First-principles data

the 8-formula-unit SrTiO3 perovskite supercell with 1 Na substituted for Sr and 1 Nb for Ti (one quasi-random structure, cell and atomic positions fully optimized) was studied in r²SCAN+rVV10 (remark: not checked against measurements), where its energy of formation from the perovskites, 0.875 SrTiO3 + 0.125 NaNbO3 equals 38.2 meV per formula unit.